{"formula": "elemental silicon (Si)", "sg": "Fd-3m, #227", "case": "shear plane (001), shear direction [110], remaining stresses zero", "xc": "DFT-PBEsol", "remark": "the same calculation in r2SCAN missed its lab check", "theoretical strength in shear τth (first local maximum of the Cauchy stress) [GPa]": 12.9}
{"formula": "aluminium nitride (AlN)", "sg": "P6_3mc, #186", "case": "ordered Si-for-N substitution (1 per 8 N sites), hexagonal wurtzite, P3m1-symmetric Al8N7Si cell with no net charge, shear deformation in the (10-10)[-12-10] system, otherwise stress-free", "xc": "RPBE", "remark": "not checked against measurements; earlier instabilities weren't tested", "theoretical strength in shear τth (first local maximum of the Cauchy stress) [GPa]": 11.4, "engineering shear strain γm corresponding to the stress maximum [%]": 26.6, "ideal shear strength change (τ_alloy − τ_host)/τ_host [%]": -36.8}
{"formula": "W", "sg": "Im-3m", "case": "in shear on (001) along [100], other stresses relaxed", "xc": "DFT (r2SCAN)", "remark": "this method missed its lab check", "theoretical strength in shear τth (first local maximum of the Cauchy stress) [GPa]": 30.3, "normalized ideal shear strength τ_max/G": 0.192}
{"formula": "gallium monoarsenide (GaAs)", "sg": "F-43m, #216", "case": "shear plane (001), shear direction [100], remaining stresses zero", "xc": "DFT (r2SCAN)", "remark": "this method missed its lab check", "theoretical strength in shear τth (first local maximum of the Cauchy stress) [GPa]": 12.7, "normalized ideal shear strength τ_max/G": 0.214}